LiBeN2H5F4 [Pna21, no. 33] was studied in r²SCAN, where its switching energy barrier ΔE (upper limit) equals 55.9 meV per atom, its upper limit on the depth of the polar energy well equals 55.9 meV per atom, its ideal polarisation reversal field (upper limit) equals 197 MV/cm and its energy of the nonpolar reference structure relative to the polar phase equals 55.9 meV per atom. MnSn2F6 [C2/c] was studied in r2SCAN+U and HSE06 (remark: has imaginary modes), where its ion-clamped dielectric constant equals 2.65, its index of refraction equals 1.63, its birefringence equals 0.038, its normal-incidence reflectance below the band gap equals 0.057, its optical polarizability equals 13.8 Å³ per formula unit and its frequency of the highest polar LO mode equals 487 1/cm. Within HSE06, BiAu3O6 [C2/m, no. 12] is found to have an ion-clamped dielectric constant of 6.53, an index of refraction of 2.55, a birefringence of 0.670, a normal-incidence reflectance below the band gap of 0.191 and an optical polarizability of 22.6 Å³ per formula unit. Within r2SCAN+rVV10, Ba3YScS6 [R-3c] (at 300 K) is found to have a lattice contribution to the thermal conductivity along a within one grain of size 100 nm of 1.3 W m-1 K-1, a lattice thermal conductivity along the b axis within a single 100 nm grain of 1.3 W m-1 K-1 and an intragrain lattice thermal conductivity along c for a grain size of 100 nm of 2.3 W m-1 K-1. Sr2YAg5S6 [C2/m, no. 12] was studied in r²SCAN, where its ion-clamped dielectric constant equals 6.45, its ionic permittivity equals 8.06, its index of refraction equals 2.54, its birefringence equals 0.140, its normal-incidence reflectance below the band gap equals 0.189 and its optical polarizability equals 47.7 Å³ per formula unit. NaMnVO4 [Pnma, no. 62] was studied in r2SCAN+U, where its E_f equals -2.33 eV per atom. Within r²SCAN, CuPtTeO6 [C2/c, no. 15] is found to have a phonon free energy F_ph(50 K) of 73 meV per atom, a phonon free energy F_ph(100 K) of 71 meV per atom, a phonon free energy F_ph(200 K) of 63 meV per atom, a phonon free energy F_ph(298 K) of 48 meV per atom, a phonon free energy F_ph(600 K) of -32 meV per atom and a phonon free energy F_ph(1000 K) of -193 meV per atom. Within r2SCAN+U and HSE06, Ca2NbVO6 [P21/c, no. 14] is found to have a frequency ω of the strongest infrared-active mode of 264 1/cm, an integrated molar absorption coefficient of the strongest IR band of 2189 km/mol, a sum of IR intensities of 13877 km/mol and a frequency of the highest polar LO mode of 784 1/cm. Within r2SCAN + spin-orbit coupling, electrons in MgCd2S3 [Imm2] is found to have a thermopower at 900 K for a doping level of 1e+18 cm⁻³ of -443 uV/K, a thermopower at 900 K for a doping level of 1e+19 cm⁻³ of -250 uV/K and a thermopower at 900 K for a doping level of 1e+20 cm⁻³ of -95 uV/K. Within r²SCAN, Er2(SeO3)3 [P-1, no. 2] (for T = 600 K) is found to have a 50% thermal conductivity accumulation frequency of 38 1/cm and a 90% thermal conductivity accumulation frequency of 151 1/cm. Within r²SCAN, Sr2CoScAsO3 [P4/nmm, no. 129] (remark: has imaginary modes; without LO-TO splitting) is found to have an ω_max(Γ) of 653 1/cm. Within r²SCAN, MgCdO2 [I-42d, no. 122] is found to have a largest squared electromechanical coupling factor for thickness-shear vibration of 15.9 %, a highest transverse thin-film piezoelectric coefficient e_31,f of 0.93 C m⁻² and a maximum piezoelectric energy-harvesting figure of merit (FOM) of 11.7 GPa. picromerite (K2Mg(SO4)2·6H2O) was studied in r²SCAN, where its rms vibrational amplitude of K in the a direction at 298 K equals 0.158 Å, its rms displacement of K along the b axis at 298 K equals 0.170 Å, its √⟨u_c²⟩ of K at 298 K equals 0.165 Å, its rms vibrational amplitude of Mg in the a direction at 298 K equals 0.124 Å, its rms displacement of Mg along the b axis at 298 K equals 0.124 Å and its √⟨u_c²⟩ of Mg at 298 K equals 0.119 Å. Within r²SCAN, Sn2P2S6 [Pc, no. 7] is found to have a theoretical minimum direct band gap of 2.45 eV and a theoretical band gap including spin-orbit coupling of 2.34 eV. wurtzite MgTe (for T = 300 K) was studied in r2SCAN+rVV10, where its size of cubic forces relative to harmonic forces in per cent for classical thermal motion equals 22, its percent of heat-carrying phonon scattering due to four-phonon processes equals 21 and its percentage contribution of tunneling to thermal conductivity equals 0.00. Na2CoSe2 [Ibam, no. 72] was studied in r2SCAN and HSE06, where its ion-clamped dielectric constant equals 4.78, its ionic permittivity equals 4.72, its index of refraction equals 2.19, its birefringence equals 0.275, its normal-incidence reflectance below the band gap equals 0.139 and its optical polarizability equals 15.3 Å³ per formula unit.